{"compound": "Ag2ZnSnTe2S2", "space_group": "Fmm2", "system": "(010)-oriented surface, top layer Te, then 2 Ag", "method": "r2SCAN+rVV10", "work function [eV]": 5.11}
{"compound": "2H ε-gallium monoselenide", "system": "point defect V_Se[0], site 2g at 0 0 0.35, Se-rich", "method": "r2SCAN+rVV10", "unrelaxed formation energy E_f [eV]": 3.53, "variation of the total magnetic moment [μB]": 0.0}
{"compound": "Zr0.741Te0.259Se2", "space_group": "P-3m1", "system": "random-alloy phase", "method": "HSE06", "computed direct band gap [eV]": 2.01, "computed band gap bowing parameter [eV]": 0.22}
{"compound": "La0.5Y0.5VO4", "space_group": "I41/amd", "system": "random alloy", "method": "HSE06", "computed bandgap energy [eV]": 4.52}
{"compound": "hafnium zirconate", "space_group": "Pc", "system": "Al_Hf–Ta_Hf complex, an ordered alloy", "method": "HSE06", "remark": "some electrons of Al_Hf–Ta_Hf(-4) may be the host's own; Al_Hf–Ta_Hf(-4) may not be converged; some electrons of Al_Hf–Ta_Hf(-5) may be the host's own; Al_Hf–Ta_Hf(-5) may not be converged", "(-4/-5) transition level above the valence band [eV]": 5.42, "(-4/-5) transition level below the conduction band [eV]": 0.16}
{"compound": "bismuth scandium oxide", "space_group": "R3c", "system": "point defect Bi_Sc, in the growth that favours it most", "method": "r2SCAN with HSE06 band edges", "remark": "further charges may be stable", "defect formation energy at the valence band maximum (q = +2) [eV]": -2.38, "defect formation energy at the valence band maximum (q = +1) [eV]": -0.62, "defect formation energy at the valence band maximum (q = 0) [eV]": 0.81}
{"compound": "La10Se19", "space_group": "P42/n", "system": "point defect Cl_Se, site 2a at 0.25 0.25 0.25", "method": "HSE06", "(+1/0) donor level above the valence band [eV]": 1.04, "(+1/0) donor level below the conduction band [eV]": 0.01}
{"compound": "beta-trisilicon tetranitride", "system": "V_N–V_Si complex", "method": "PBE0", "(+2/+1) double donor level above the valence band [eV]": 0.76, "(+1/0) donor level above the valence band [eV]": 1.37, "(0/-1) acceptor level above the valence band [eV]": 1.70, "(-1/-3) transition level above the valence band [eV]": 2.79}
{"compound": "α-quartz silicon(IV) oxide", "space_group": "P3221", "system": "V_O–H_i complex", "method": "r2SCAN", "pairing energy (positive means attraction) for V_O[0] + H_i[+1] → (V_O–H_i)[+1] [eV]": 0.95, "pairing energy (positive means attraction) for V_O[0] + H_i[-1] → (V_O–H_i)[-1] [eV]": 0.71}
{"compound": "Cu3GaAl2Se6", "space_group": "C2", "system": "Cu-site Tb, Wyckoff position 2a (0, 0, 0)", "method": "r2SCAN with HSE06 band edges", "remark": "further charges may be stable; 4f levels left out", "(+2/0) transition level above the valence band [eV]": 1.43, "(+2/0) transition level below the conduction band [eV]": 0.48}
{"compound": "Mg3CdTe4", "space_group": "P-43m", "method": "r2SCAN+rVV10", "nearest-neighbour bond length d(Mg–Te) [angstrom]": 2.79, "nearest-neighbour bond length d(Cd–Te) [angstrom]": 2.83}
{"compound": "Ca4PdO6", "space_group": "R-3c", "system": "(01-12) surface, ending in half a plane of Ca over O, from the bulk band edges", "method": "HSE06", "electron affinity χ [eV]": 0.74}
{"compound": "Li4TaNb3O12", "space_group": "R3", "system": "Li migration by the vacancy mechanism, charge: 1, path: the easiest", "method": "HSE06 on a learned potential's paths", "diffusion barrier [eV]": 1.19}
{"compound": "α-As2Te3", "space_group": "C2/m", "system": "(001) surface, ending in As over Te, from the bulk band edges", "method": "r2SCAN+rVV10", "electron affinity χ [eV]": 4.28}
{"compound": "Ag2BeGeS4", "space_group": "I-4", "system": "(110) surface, ending in half a plane of AgBe over S, from the bulk band edges", "method": "HSE06", "ionization potential [eV]": 6.43}
{"compound": "B4 zinc monoxide", "system": "Ga_Zn–V_O complex", "method": "HSE06", "(+3/+1) transition level above the valence band [eV]": 1.26, "(+3/+1) transition level below the conduction band [eV]": 1.27}
{"compound": "4H-SiC", "space_group": "P63mc", "system": "Ba on Si's site, site 2a at 0 0 0", "method": "HSE06", "(-1/-2) double acceptor level above the valence band [eV]": 1.92, "(-1/-2) double acceptor level below the conduction band [eV]": 1.22}
{"compound": "body-centered tetragonal indium metal", "system": "point defect V_In[0], In-rich", "method": "r2SCAN", "unrelaxed formation energy E_f [eV]": 0.27}
{"compound": "YCo3O6", "space_group": "C2/m", "system": "point defect Y_Co, site 4h at 0 0.17 0.5", "method": "HSE06", "(0/-1) acceptor level above the valence band [eV]": 3.06, "(0/-1) acceptor level below the conduction band [eV]": 1.11, "(-1/-2) double acceptor level above the valence band [eV]": 3.24, "(-1/-2) double acceptor level below the conduction band [eV]": 0.93, "(-2/-3) triple acceptor level above the valence band [eV]": 3.76, "(-2/-3) triple acceptor level below the conduction band [eV]": 0.41}
{"compound": "rock-salt PbTe", "space_group": "Fm-3m", "system": "(210) surface, ending in half a plane of PbTe over PbTe", "method": "r2SCAN+rVV10", "azimuthally averaged tensile surface stress [N/m]": 0.3}
{"compound": "AgCu2SbS4", "space_group": "I-42m", "system": "(102)-oriented surface, top layer AgCu2SbS4, then AgCu2SbS4", "method": "r2SCAN", "work function [eV]": 5.58}
{"compound": "CsErS2", "space_group": "P63/mmc", "system": "vacancy-mediated sulfur self-diffusion, ion charge: -2, path: the easiest that leads in all three directions", "method": "r2SCAN+rVV10 on a learned potential's paths", "migration energy for three-dimensional diffusion [eV]": 3.68}
{"compound": "BiTiTaO6", "space_group": "P-31c", "system": "(0001) surface, ending in half a plane of Bi over 3 O", "method": "r2SCAN", "azimuthally averaged tensile surface stress [N/m]": -0.9}
{"compound": "Cs3Al2Sb3", "space_group": "P21/m", "system": "Ba on Cs's site, site 2e at 0.96 0.25 0.6, in the growth that favours it most", "method": "r2SCAN+rVV10 with HSE06 band edges", "remark": "further charges may be stable", "defect formation energy at the valence band maximum (q = +1) [eV]": -0.19, "defect formation energy at the valence band maximum (q = 0) [eV]": 1.02, "defect formation energy at the valence band maximum (q = -1) [eV]": 2.56}